Formula; Space group; Theory; Longitudinal speed of sound [km/s]; Transverse speed of sound [km/s]; Debye temperature [K]; measured
Hf2InC MAX phase; P63/mmc; PBEsol; 4.84; 2.93; 373; Debye temperature 330 K (211 MAX phase, calorimetric)